Crystal & Space group & Case & Theory & Remark & Result \\
\hline
WB & #15 & Cl-on-B substitution ($\mathrm{Cl_{B}}$), 1 in 14 & r²SCAN & - & cell length a 3.178 angstrom; length of lattice vector b 8.656 angstrom; cell length c 3.143 angstrom; avg. dopant–NN distance (2 neighbors) 2.288 angstrom; atomic volume change ΔΩ/Ω$_{0}$ 4.478 % \\
CoNiAu2Sn8 & I4/mmm & - & HSE06 & doubtful & formation energy referenced to the P4/mmm phases of NiAuSn$_{4}$ and CoAuSn$_{4}$ -0.818 meV per atom \\
(10$\bar{1}$1) Ag$_{2}$Cu$_{3}$ surface & #166 & 9.4 Å film & HSE06 & - & mean density of states in a window of roughly ±0.2 eV centred on E$_{F}$ 0.249 states/eV per atom \\
NbNiSn & #216 & neutral vacant Ni site ($\mathrm{Va_{Ni}}$), 24-atom cell & HISS & - & mean density of states in a window of roughly ±0.4 eV centred on E$_{F}$ 0.374 states/eV per atom \\